* GaNaTe₂ (space group P4̄m2): r2SCAN median energy of optical transitions 4.662 eV
* cubic perovskite VCaO₃: r2SCAN electronic DOS in a window of about ±0.2 eV centered on the Fermi energy 0.299 states/eV per atom, spin polarization near EF 77.95 %, highest spin moment of any atom 0.841 μB